optB86b-vdW gives monoclinic RhAgTe4 (space group P2/m) a density of states within about 0.2 eV of the Fermi energy of 0.365 states/eV per atom.
r2SCAN gives a neutral Mg-on-Sr antisite in SrCaMgPSb (space group Cc) (30-atom cell) an average outward relaxation of the first-neighbor shell around the defect of -0.097 Å and a maximum atomic displacement in the host lattice of 0.273 Å.
TM predicts that the (100) surface of BaMgBiF (space group P4/nmm) (13.9 Å film) has an electron affinity (EA) of 2.32 eV.
PBEsol gives NbW2 (space group Fd-3m) a density of states within about 0.4 eV of the Fermi energy of 1.017 states/eV per atom.
r2SCAN predicts that phosphorus incorporated on the selenium sublattice (P_Se) (3-fold site) in a sheet of PtTa2S2Se4 (12.5% P) (remark: doubtful) has a WF of 5.59 eV.
HSE06 predicts that antimony incorporated on the tellurium sublattice (Sb_Te) (site 1 of 3) in monoclinic WMoSTe3 (space group Cm) (1 in 12) (remark: doubtful) has a calculated largest eigenvalue gap in the neighborhood of the Fermi level of 0.507 eV, a net spin magnetisation per cell of 0.250 Bohr magnetons and a maximum atom-resolved spin moment of 0.102 Bohr magnetons.
HSE06 predicts that the (110) surface of Ag2CuAl (space group P4mm) (8.5 Å film) has a calculated electronic band gap of 0.00 eV.
PBEsol predicts that a neutral Sn-on-Rh antisite (site 2 of 3) in Sr2Rh4Sn3Bi (space group P-4m2) (30-atom cell) has a density of states within about 0.4 eV of the Fermi energy of 0.575 states/eV per atom.
PET-OMAD-S (machine-learned potential) gives monoclinic Mg2Cd3STe4 (space group Cm) (remark: without LO-TO splitting) a maximum zone-center phonon frequency (no LO-TO splitting) of 297 1/cm.
r2SCAN+rVV10 gives a neutral Si vacancy in orthorhombic TiNiSi (space group Pnma) (24-atom cell, from the pure elements) a formation energy of 3.94 eV.
PBEsol predicts that nitrogen incorporated on the oxygen sublattice (N_O) (next to 1 Sn) in monoclinic calcium tin oxide (space group P2_1/c) (1 in 24) has a calculated electronic gap between occupied and empty levels of 0.707 eV.
MACE-MPA-0 (machine-learned potential) predicts that monoclinic Cs4RhO4 (space group C2/m) has a bulk modulus K of 18 GPa.
PBEsol predicts that orthorhombic RbH2OF (space group Pnma) has a calculated smallest valence-to-conduction band gap at the same k-point of 5.379 eV.
PET-OMat-S (machine-learned potential) predicts that copper incorporated on the gallium sublattice (Cu_Ga) in hexagonal CaRh3GaGe (space group P-6m2) (1 in 6) has a substitution energy E_sub of 1.66 eV.
PBEsol predicts that a neutral cesium vacancy (V_Cs) in orthorhombic Cs2ZnS2 (space group Ibam) (30-atom cell) (remark: doubtful: the moment doesn't fit the electron count, so bands are partly filled on this k-mesh) has a net spin magnetisation per cell of 0.807 Bohr magnetons and a maximum atom-resolved spin moment of 0.100 Bohr magnetons.
r2SCAN gives hexagonal Hf2GeN(11-20) (space group P6_3/mmc) (4.8 Å film) a WF of 3.38 eV.